According to DFT-PBEsol, Mg$_{4}$ZrSnO$_{8}$ [P2/m] has an average volume per atom of 11.3 Å3/atom.